{"compound": "PtNiAl2", "space_group": "Pmmm", "system": "(110) surface, 4.2 Å film", "method": "DFT (r2SCAN)", "electron work function [eV]": 5.0}
{"compound": "ordered CuI0.5Cl0.5", "space_group": "P-4m2", "method": "DFT-PBEsol", "remark": "doubtful: differences from other cells or methods may come from unequal k-meshes, smearings or other settings", "static k value": 8}
{"compound": "Hg4S2TeSe", "space_group": "Pm", "method": "DFT-PBEsol", "avg. distance from Se to its 4 NNs [Å]": 2.671, "avg. distance from Te to its 4 NNs [Å]": 2.783}
{"compound": "InCu2La2 (101)", "space_group": "P4/mbm", "system": "3.5 Å thick", "method": "DFT-PBE", "electron work function [eV]": 2.9}
{"compound": "GaSc2N3 (001)", "space_group": "I4/mmm", "system": "19.7 Å thick", "method": "PET-OMAD-S+D3(BJ) (machine-learned potential)", "surface energy γ [J m⁻²]": 1.7}
{"compound": "ZrSi2 (110)", "space_group": "Fddd", "system": "8.8 Å thick", "method": "PET-OMAD-S (machine-learned potential)", "surface energy γ [J m⁻²]": 2.0}
{"compound": "ZrHfSrBaO6", "space_group": "P4/mmm", "system": "neutral vacancy on the Sr sublattice (V_Sr) (site 1 of 2), periodic cell with 40 atoms", "method": "DFT-PBEsol", "mean radial displacement of the defect's first coordination shell (positive outward) [Å]": 0.105, "largest displacement of a host atom [Å]": 0.171}
{"compound": "Mo3TlTe3", "space_group": "P63/m", "method": "BLYP", "computed energy of the lowest unoccupied state relative to the highest occupied state [eV]": 0.000}